[HSE] magnesium gallium germanide (MgGa₂Ge) [P4/mmm]: elastic tensor component C44 = 13.81 GPa, Voigt-Reuss-Hill Poisson ratio ν_VRH = 0.407, isotropic aggregate VP = 3.708 km s⁻¹, polycrystalline transverse sound velocity = 1.470 km s⁻¹, Debye temperature ΘD from the average sound velocity = 187.8 K